First-principles data

beta-Si3N4, H(i)–P(Si) pair, charge -1, spin 1/2, about C1 symmetry, nucleus: N with 2 Si at 1.74 Å and 1 P at 1.76 Å, 1.76 Å from the atom with the most spin | HSE (remark: this charge is never the stable one) | ¹⁴N A-tensor eigenvalue of smallest magnitude -1.44 MHz | ¹⁴N A-tensor eigenvalue of intermediate magnitude -1.90 MHz | largest-magnitude principal component of the nitrogen-14 hyperfine interaction 6.25 MHz | core-polarization contribution to the ¹⁴N isotropic hyperfine coupling constant -2.22 MHz